Calculated properties

We ran r2SCAN meta-GGA on CsNaWOF<sub>6</sub> in Cmc2<sub>1</sub>, no. 36 and found that its electron self-trapping energy is 1.19 eV, its self-trapped electron level depth is 2.49 eV and its electron self-trapping energy at a metal or metalloid site is 1.19 eV. When Zr2GeSi3 in Amm2 is calculated with r2SCAN meta-GGA, the average volume per atom is 17.1 Å^3/atom.